Computed values

- the reaction Al(hfac)* → Al* + hfac* on Ru(0001), hfac: hexafluoroacetylacetonate: rev-vdW-DF2 Al–O distance in the transition state, breaking bond 2.76 Å, ν‡ (magnitude of the imaginary frequency, fixed slab) 72 cm⁻¹, q_Bader(ads) at the TS -0.42 e, zero-point vibrational energy correction to the forward reaction barrier -0.04 eV
- the reaction AlH(CH3CH(CH3)O)* → AlH* + CH3CH(CH3)O* on Al-terminated γ-TiAl(110): rev-vdW-DF2 Al–O distance in the transition state, breaking bond 2.86 Å, ν‡ (magnitude of the imaginary frequency, fixed slab) 68 cm⁻¹, q_Bader(ads) at the TS -1.44 e, zero-point vibrational energy correction to the forward reaction barrier -0.02 eV
- acac ligand loss from Al(C2H5)2(acac)* to give Al(C2H5)2* and acac* on CoAl(110) with Al/Co termination, acac: acetylacetonate: rev-vdW-DF2 (remark: the program warned about an electronic state; DFT didn't follow the whole path) Al–O distance in the transition state, breaking bond 1.90 Å, ν‡ (magnitude of the imaginary frequency, fixed slab) 70 cm⁻¹, q_Bader(ads) at the TS -1.09 e, zero-point vibrational energy correction to the forward reaction barrier 0.00 eV
- reaction Al(hfac)(CH3)* → Al(CH3)* + hfac* on Al-terminated θ-CuAl2(001), hfac: hexafluoroacetylacetonate: rev-vdW-DF2 (remark: the saddle has no imaginary mode on a rigid slab; the barrier may be too low, as DFT didn't follow the whole path) Al–O distance in the transition state, breaking bond 2.80 Å, zero-point vibrational energy correction to the forward reaction barrier 0.00 eV